DFT results

[r2SCAN meta-GGA] InN (space group P63mc), wurtzite structure, in tension along [0001], other stresses relaxed: dilatation at 1% applied strain in tension = 0.5 %, dilatation at 2.5% applied strain in tension = 1.2 %, dilatation at 5% applied strain in tension = 2.5 %, dilatation at 7.5% applied strain in tension = 3.9 %, dilatation at 10% applied strain in tension = 5.5 %, dilatation at 12.5% applied strain in tension = 7.3 %